1. NaLiTa₂O₆ (R3), neutral lithium antisite on the sodium site (Li_Na), 40-atom supercell, referenced to the pure elements: DFT (PBE) defect formation enthalpy ΔH_f -0.25 eV
2. YB6 (Pm-3m): DFT (PBE) density of states within about 0.4 eV of the Fermi energy 0.123 states/eV per atom
3. ZrSb, (001) film, roughly 8 Å in thickness, outermost Sb sites occupied by Pb: DFT (PBE) theoretical bandgap energy 0.00 eV
4. W3MoO12 (P4), Nb substituting for W (site 3 of 3), 1 in 6: RPBE (remark: doubtful: it includes the strain energy of another functional's geometry) ΔE_sub -0.13 eV
5. ScZnAlO₄ (R3m), (112̄0)-oriented surface, film 8.0 angstroms in thickness: revPBE (remark: doubtful: it includes the strain energy of another functional's geometry) γ_surf 1.10 J m-2
6. AlN (Fm3̄m), selenium-for-nitrogen substitution (Se_N), 1 of 16 replaced: PBE+D4 (remark: doubtful: it includes the strain energy of another functional's geometry) ΔE_sub 8.99 eV
7. β-Ga₂Se₃, (010)-oriented surface, film 5.8 angstroms in thickness: PBE+D3(BJ) theoretical bandgap energy 1.44 eV [expt.: bulk Ga2Se3 (β, Cc): band gap = 1.96 eV (300 K, indirect, electroabsorption)]
8. LaCuPt₄ (Cmmm): PET-OMat-S (machine-learned potential) aggregate shear-wave velocity V_S 1.998 km s⁻¹, θ_D^el 252.9 K